Simulation summary

At the r²SCAN+rVV10 level, an isolated slab with 6 metal-atom layers built from bulk ferroelectric Pca21 Hf0.5Zr0.5O2 in the (010) orientation (c-axis polarization, alternating hafnium and zirconium planes, uncovered surfaces) (remark: not checked against measurements) shows a polar displacement in the film's middle as a share of the bulk's (along the bulk's direction) of 110 %, a polar displacement of the cations relative to the anions in the film's middle (in-plane magnitude) of 0.317 Å and a polar displacement of the cations relative to the anions in the film's middle (out-of-plane magnitude) of 0.000 Å.
At the r²SCAN+rVV10 level, an isolated slab with 4 metal-atom layers built from bulk ferroelectric Pca21 ZrO2 in the (110) orientation (uncapped clean surfaces, c-axis polar) (remark: not checked against measurements) shows a polar displacement in the film's middle as a share of the bulk's (along the bulk's direction) of 79 %, a polar displacement of the cations relative to the anions in the film's middle (in-plane magnitude) of 0.228 Å and a polar displacement of the cations relative to the anions in the film's middle (out-of-plane magnitude) of 0.000 Å.